r²SCAN predicts that AlIrMnTa [#216] has a ΔE(VB1–VB2) of 0.00 eV.
r²SCAN+rVV10 gives Br₆PbRb₂Sn [P2₁/c, no. 14] a ΔE(VB1–VB2) of 0.56 eV.
r²SCAN+rVV10 predicts that NaCl-type barium sulphide has a ΔE(VB1–VB2) of 0.00 eV.
r²SCAN predicts that MoAgO<sub>3</sub>F [#11] has a ΔE(VB1–VB2) of 0.00 eV.
r²SCAN+rVV10 gives KPbBr<sub>3</sub> (potassium lead tribromide) [#63] a ΔE(VB1–VB2) of 0.40 eV.
r²SCAN predicts that Ba3BeON2 [P4/mmm] has a ΔE(VB1–VB2) of 0.00 eV.
r²SCAN+rVV10 gives SrCaMgBr6 [P-31c] a ΔE(VB1–VB2) of 0.03 eV.
r²SCAN+rVV10 predicts that MgBiKS<sub>3</sub> [#11] has a ΔE(VB1–VB2) of 0.00 eV.
r²SCAN+rVV10 predicts that C<sub>2</sub>H<sub>12</sub>F<sub>6</sub>N<sub>2</sub>Si (methylammonium hexafluorosilicate) [#58] has a ΔE(VB1–VB2) of 0.00 eV.
r²SCAN gives V<sub>2</sub>PtSrO<sub>8</sub> [#164] a ΔE(VB1–VB2) of 0.21 eV.
r²SCAN+rVV10 gives C<sub>10</sub>H<sub>7</sub>BF<sub>2</sub> [#14] a ΔE(VB1–VB2) of 0.00 eV.
r²SCAN+rVV10 gives ZnInSbF6 [P3] a ΔE(VB1–VB2) of 1.81 eV.
r²SCAN+rVV10 predicts that YKGe<sub>2</sub>Br<sub>8</sub> [#2] has a ΔE(VB1–VB2) of 0.01 eV.
r²SCAN+rVV10 predicts that C<sub>16</sub>H<sub>6</sub>AuCuF<sub>10</sub>N<sub>2</sub> [#1] has a ΔE(VB1–VB2) of 0.44 eV.
r²SCAN+rVV10 gives C13H11NOS [P21] a ΔE(VB1–VB2) of 0.00 eV.
r²SCAN+rVV10 predicts that La2S3 [P21/m] has a ΔE(VB1–VB2) of 0.32 eV.
r²SCAN+rVV10 gives CsAuThTe3 [Cmcm] a ΔE(VB1–VB2) of 0.31 eV.
r²SCAN predicts that ScLi<sub>3</sub>F<sub>6</sub> [#165] has a ΔE(VB1–VB2) of 0.00 eV.
r²SCAN+rVV10 predicts that 6H-CdI2 [P-3m1] has a ΔE(VB1–VB2) of 0.00 eV.
r²SCAN+rVV10 predicts that BrF<sub>3</sub> (bromine trifluoride) [#36] has a ΔE(VB1–VB2) of 0.79 eV.
r²SCAN predicts that Al<sub>2</sub>ScF<sub>9</sub> [#164] has a ΔE(VB1–VB2) of 0.00 eV.
r²SCAN+rVV10 gives Ba<sub>3</sub>Na<sub>3</sub>AsP<sub>2</sub> [#189] a ΔE(VB1–VB2) of 0.24 eV.
r²SCAN gives LiFr<sub>2</sub>F<sub>3</sub> [#12] a ΔE(VB1–VB2) of 0.00 eV.
r²SCAN gives Ti<sub>2</sub>Mg<sub>2</sub>BaO<sub>7</sub> [#44] a ΔE(VB1–VB2) of 0.00 eV.
r²SCAN+rVV10 gives NaAg3Cl4 [I-42m] a ΔE(VB1–VB2) of 0.32 eV.
r²SCAN predicts that Li2InAlF6 [Imm2] has a ΔE(VB1–VB2) of 2.51 eV.
r²SCAN gives CdScO<sub>5</sub>As [#15] a ΔE(VB1–VB2) of 0.03 eV.
r²SCAN+rVV10 predicts that Br₆KRb₂Tl₃ [C2/m, no. 12] has a ΔE(VB1–VB2) of 0.00 eV.
r²SCAN+rVV10 predicts that C<sub>6</sub>H<sub>4</sub>N<sub>2</sub>O<sub>2</sub>S<sub>3</sub> [#14] has a ΔE(VB1–VB2) of 0.00 eV.
r²SCAN+rVV10 predicts that Ba<sub>2</sub>HI<sub>2</sub>Cl [#115] has a ΔE(VB1–VB2) of 0.81 eV.
r²SCAN+rVV10 predicts that AuTlK<sub>2</sub>Cl<sub>6</sub> [#2] has a ΔE(VB1–VB2) of 1.02 eV.
r²SCAN+rVV10 predicts that BiTm<sub>2</sub>Tl<sub>3</sub>Te<sub>6</sub> [#12] has a ΔE(VB1–VB2) of 1.05 eV.